Calculated properties

HSE gives an H-occupied O vacancy in amorphous In-Sb oxide with In:Sb = 5:1 (remark: a learned potential made the glass; not checked against measurements; the RPA puts such levels lower in energy; some of its traps are shallow in r2SCAN, and may ionise in a larger cell) a standard deviation over sites of the transition level (+1/-1) of 0.11 eV and a standard deviation over sites of the transition level (+1/-1, after any downhill hop at each charge) of 0.17 eV.
HISS predicts that O_i defect in amorphous Ga-Zn oxide, cation ratio Ga:Zn = 1:5 (remark: a learned potential made the glass; not checked against measurements, and a related check on crystals missed) has a standard deviation over sites of the transition level (0/-2) of 0.14 eV.